DFT results

Measurements on SiO2 (amorphous) find an electron mass of 0.5 m_e (film, tunnelling effective mass, thermally grown thin oxide, Fowler-Nordheim tunnelling). r2SCAN+D4 predicts that α-quartz SiO₂ (biaxially strained by +1.2% in the (0001) plane) has a mean electron effective mass of 0.50 electron masses.

DFT (r2SCAN) gives Ge1 Mg2 O6 Si1 (space group No. 146) a mean electron effective mass of 0.42 electron masses.

DFT-PBEsol gives Ba2 O9 Sr1 Ti3 (space group No. 65) (P = 10 GPa) a mean electron effective mass of 0.53 electron masses.

DFT (LDA) gives a free-standing 2D crystal of Bi1 Cl3 a mean electron effective mass of 0.61 electron masses.

r2SCAN+rVV10 gives Hf2 N2 S1 (space group No. 194) (biaxially strained by -3% in the (0001) plane) a mean electron effective mass of 0.40 electron masses.

DFT-PBEsol gives Ba2 O6 Pb1 Zr1 (space group No. 123) a mean electron effective mass of 0.21 electron masses.

DFT-PBEsol gives Br6 Cs1 Ge2 K1 (space group No. 6) (-3% strain applied along the [100] axis) a mean electron effective mass of 0.50 electron masses.

MS2 gives Bi1 Nb1 O6 Pb2 (space group No. 25) a mean electron effective mass of 0.57 electron masses.

revPBE gives I1 Lu1 P1 Rb1 (space group No. 160) (P = 4 GPa) a mean electron effective mass of 0.83 electron masses.

PBE+D3(BJ) predicts that Hg1 Pb1 Se1 Te1 (space group No. 160) (remark: doubtful: the gap is so narrow that the bands may be inverted) has a mean electron effective mass of 0.06 electron masses.

DFT-PBEsol predicts that K2 Nb1 O6 Ta1 (space group No. 225) has a mean electron effective mass of 0.38 electron masses.

LAK predicts that In5PAs4 (space group I-4m2) has a mean electron effective mass of 0.03 electron masses.